Simulation summary

Q: What does DFT (r2SCAN) give for RbO2Cl (Cmcm) (+1.8% [001]/[100] shear strain)?
A: The lowest zone-centre optic mode frequency (negative when imaginary) is 25.49 1/cm, the average ε∞ is 2.454 and the directionally averaged long-wavelength refractive index is 1.567.

Q: What does MACE-MPA-0 (machine-learned potential) give for Ta5Nb (P4/mmm)?
A: The ΔEf is 0.00 eV/atom.

Q: What does DFT (PBEsol) give for Cd2GeSiAs4 (I-4)?
A: The GH is 30.53 GPa, the polycrystalline Young's modulus (Hill) is 78.94 GPa, the elastic constant C11 is 94.24 GPa, the elastic constant C12 is 48.72 GPa and the elastic constant C13 is 50.89 GPa.

Task: estimate the DFT (r2SCAN) result for TaNbRu4Ir2 (I4/mmm) (in the unit cell of TaNbRu4Ni2) (remark: without LO-TO splitting).
Answer: highest optical phonon frequency at Γ 280 1/cm

Q: What does DFT (r2SCAN) give for Mo2Sn3Ge (Fmm2)?
A: The lowest zone-centre optic mode frequency (negative when imaginary) is 105.1 1/cm.

Task: estimate the PBEsol+DMFT result for copper(I) chromite (CuCrO2) (Cmcm) (external pressure of 6 GPa).
Answer: calculated band-gap energy 1.48 eV
Experiment gives CuCrO2 (R-3m) at ambient pressure a band gap of 3.2 eV.

Task: estimate the hybrid DFT (HSE06) result for Rb2ThAu2Te4 (C2/m).
Answer: calculated direct band gap 1.349 eV

Task: estimate the hybrid DFT (HSE06) result for Cs3O4F (I4/mmm) (in the unit cell of Rb3O4F) (remark: without LO-TO splitting).
Answer: highest optical phonon frequency at Γ 1286 1/cm

Task: estimate the DFT (LDA) result for NiAlP (F-43m).
Answer: cell volume per atom 13.0 A^3/atom

Q: What does r²SCAN+SOC give for SrCu2In2 (I4/mmm)?
A: The density of electronic states g(E) within roughly 0.2 eV on either side of the Fermi level is 0.460 states/eV per atom.

Q: What does DFT (PBEsol) give for Nb5Pt (Cmmm)?
A: The K0 is 207 GPa.

Q: What does hybrid DFT (HSE06) give for Mg2BeHgZn2Te4S2 (P1)?
A: The calculated band-gap energy is 2.06 eV.

Q: What does DFT (PBEsol) give for ZrTiAu (Imma)?
A: The density of electronic states g(E) within roughly 0.2 eV on either side of the Fermi level is 1.318 states/eV per atom, the GH is 58.34 GPa, the polycrystalline Young's modulus (Hill) is 154.2 GPa, the Drude ħω_p (rms average over x, y and z) is 3.513 eV, the ρ × λ (directional average) is 10.43 10⁻¹⁶ Ω m² and the Poisson's ratio νH in the Hill approximation is 0.322.

Task: estimate the MS2 result for BaMg2AgGe (I4mm).
Answer: density of electronic states g(E) within roughly 0.2 eV on either side of the Fermi level 0.437 states/eV per atom

Task: estimate the MACE-MPA-0 (machine-learned potential) result for Au4SrAs2 (R-3m).
Answer: GH 9.83 GPa, polycrystalline Young's modulus (Hill) 27.77 GPa, elastic constant C11 80.70 GPa, elastic constant C12 60.50 GPa, elastic constant C13 31.56 GPa and elastic constant C33 75.92 GPa

Q: What does HISS+SOC give for cubic antiperovskite Sr3PbO (remark: doubtful: the k-points may have missed a band edge, or a crossing of bands)?
A: The calculated band-gap energy is 0.16 eV.

Q: What does DFT (r2SCAN) give for SrAuGaN (P4/nmm)?
A: The ΔEf is -0.62 eV/atom.

Task: estimate the DFT (PBEsol) result for BaCaAg2Te2F2 (P4mm).
Answer: lowest zone-centre optic mode frequency (negative when imaginary) 51.62 1/cm, average ε∞ 6.891 and directionally averaged long-wavelength refractive index 2.625

Q: What does DFT (PBEsol) give for CsK2In2I5 (C2/m)?
A: The average ε∞ is 4.285 and the directionally averaged long-wavelength refractive index is 2.070.

Task: estimate the SG4 result for Zn2Sn2As3Sb (C2) (-2.4% biaxial strain in the (001) plane, other dimensions held).
Answer: lowest zone-centre optic mode frequency (negative when imaginary) 38.09 1/cm

Task: estimate the hybrid DFT (HSE06) result for Pb2Si3C3 (Pm).
Answer: cell volume per atom 16.1 A^3/atom

Task: estimate the DFT (LDA) result for GaAl3As2PSb (Pm).
Answer: cell volume per atom 23.1 A^3/atom

Task: estimate the HSE06+D3(BJ) result for C2F6S (P21/m).
Answer: calculated band-gap energy 6.79 eV

Q: What does hybrid DFT (HSE06) give for LaCoPtAs2 (I-4m2) (remark: doubtful)?
A: The cell volume per atom is 19.1 A^3/atom.